Simulation summary

At the revPBE level, Pd2Ge (P63/mmc) shows a N(E) within ~0.2 eV of E_F of 0.570 states/eV per atom.
At the revPBE level, a nanosheet of cobalt bromide CoBr2 (ε_xx = +2.4%, other strain components zero, x ∥ shortest lattice vector) shows a largest on-site spin moment of 2.491 μ_B, a strain energy E_s of -0.648 meV per atom and a uniaxial stress (tension positive) of 0.675 N/m.
At the GGA-PBE level, TiO2 (P3221) (+2.4% biaxial strain in the (0001) plane, other dimensions held) shows a mean distance to the closest neighbouring atom of 1.840 Å, a shortest Ti–neighbor distance in the first coordination shell of 1.840 Å and a largest Ti–ligand distance in the first coordination shell of 1.840 Å.
According to r²SCAN, orthorhombic hafnium zirconium titanium nitride Hf3ZrTiN5 (Imm2, no. 44) has a N(E) within ~0.2 eV of E_F of 0.337 states/eV per atom.
At the optB88-vdW level, AgAuSe (Cmcm) (on the lattice of AgAuS) (remark: doubtful: it relaxed to a cell whose proportions differ from the given one's by over 8%) shows a calculated E_gap of 0.2 eV.
At the GGA-PBEsol level, orthorhombic Fe-Pt-Pd compound Fe2PtPd (Pmmm, no. 47) shows a lattice parameter a of 2.678 Å, a b of 3.726 Å, a c-axis lattice parameter of 5.362 Å, a mass per unit volume of 12.82 g/cm3 and a mean distance to the closest neighbouring atom of 2.655 Å.
At the SevenNet-0 (machine-learned potential) level, rhombohedral AsIn3O6 (R3, no. 146) (remark: without LO-TO splitting) shows an ω_max(Γ) of 581 cm⁻¹.
According to GFN1-xTB (tight binding), monoclinic GeSi2N4 (Pm, no. 6) (ε_[100] = -1.6%, uniaxial) has an average volume per atom of 12 Å³/atom.
At the GFN1-xTB (tight binding) level, Ga3O4 (Fd-3m) shows an average volume per atom of 12 Å³/atom.
At the rev-vdW-DF2 level, trigonal ordered ZrS0.5Se1.5 (P-3m1, no. 164) (P-3m1 ordering, 25% unlike pairs) shows a mass per unit volume of 5.083 g/cm3, a mean distance to the closest neighbouring atom of 2.652 Å, a lattice parameter a of 3.741 Å and a c-axis lattice parameter of 24.33 Å.
According to GGA-PBEsol, a nanosheet of lithium aluminum bromide LiAlBr4 (at the lattice parameters of LiAlCl4) has an ionization potential of 6.2 eV.
According to revPBE, ferroelectric NbLiO3 (remark: doubtful: it includes the strain energy of another functional's geometry) has an E_form of -2.4 eV per atom. As measured, it has a formation enthalpy of -1365.2 kJ/mol (hexagonal, 298 K).
According to WC, PtCo2Ni (P4/mmm) has a calculated E_gap of 0.0 eV.
At the SevenNet-l3i5 (machine-learned potential) level, cubic lead niobium oxide PbNbO3 (Pm-3m, no. 221) shows an aggregate compressional wave velocity V_P of 5.470 km s⁻¹, a speed of sound (shear waves, polycrystal) of 2.732 km s⁻¹ and a Debye temperature (elastic) of 379.1 K.
According to PET-OMat-S (machine-learned potential), rhombohedral Au-Co-Sn compound AuCoSn2 (R3, no. 146) has a Voigt–Reuss–Hill shear modulus of 28.54 GPa, a Young's modulus E in the Hill approximation of 77.93 GPa, an elastic modulus C11 of 121.7 GPa, an elastic modulus C12 of 86.48 GPa, an elastic modulus C13 of 71.34 GPa and an elastic modulus C33 of 170.4 GPa.
According to GGA-PBE, hexagonal Nb-Mo-Co compound NbMoCo6 (P-6m2, no. 187) (uniaxial [0001] strain of -2.25%, laterally clamped) (remark: doubtful) has a N(E) within ~0.2 eV of E_F of 0.980 states/eV per atom and a largest on-site spin moment of 0.148 μ_B.